Simulation summary

Q: What does HSE06 give for Mg4TeO7 [F-43m, #216]?
A: The heat of formation is -2.06 eV atom⁻¹.

Q: What does r2SCAN give for Ca3BN3 [P4/mmm, #123]?
A: The heat of formation is -1.28 eV atom⁻¹.

Q: What does r2SCAN give for Ga2ZrO5 [Cmcm, #63]?
A: The heat of formation is -2.61 eV atom⁻¹.

Task: estimate the r²SCAN+rVV10 result for LiMgPdSb [F-43m, #216].
Answer: heat of formation -0.60 eV atom⁻¹

Task: estimate the r2SCAN result for EuNb8O14 [Pbam].
Answer: heat of formation -2.76 eV atom⁻¹

Task: estimate the HSE06 result for Zn2GaO2N [P63mc, #186].
Answer: heat of formation -1.21 eV atom⁻¹

Task: estimate the r²SCAN+rVV10 result for Sm5Bi4Te [I4/m].
Answer: heat of formation -1.31 eV atom⁻¹

Task: estimate the r²SCAN+rVV10 result for HoInS2 [R-3m, #166].
Answer: heat of formation -1.63 eV atom⁻¹

Task: estimate the r2SCAN result for HfVAs [I4/mmm, #139].
Answer: heat of formation -0.89 eV atom⁻¹

Task: estimate the r²SCAN+rVV10 result for In17RhSe27 [P1, #1].
Answer: heat of formation -0.66 eV atom⁻¹

Q: What does r2SCAN give for RuIr4 [I4/m, #87]?
A: The heat of formation is -0.03 eV atom⁻¹.

Task: estimate the r²SCAN+U result for HfZr7Mo8O32 [I-42m, #121].
Answer: heat of formation -2.90 eV atom⁻¹

Q: What does r²SCAN+rVV10 give for La3MnGaSe7 [P63, #173]?
A: The heat of formation is -1.81 eV atom⁻¹.

Task: estimate the r²SCAN+rVV10 result for TaS5 [Cmcm, #63].
Answer: heat of formation -0.49 eV atom⁻¹

Task: estimate the r2SCAN result for Y2MnOs3 [P63/mmc, #194].
Answer: heat of formation -0.32 eV atom⁻¹

Task: estimate the r2SCAN result for Zr6RhTe2 [P-62m, #189].
Answer: heat of formation -0.73 eV atom⁻¹